Calculated properties

We ran HSE06 on r2SCAN geometries on glide on (111) with slip vector 1/2[1-10] in indium phosphide (InP) (F-43m, cubic) (in the shuffle set) (remark: not checked against measurements) and found that its unstable stacking fault energy (also relaxed sideways) is 958 mJ/m².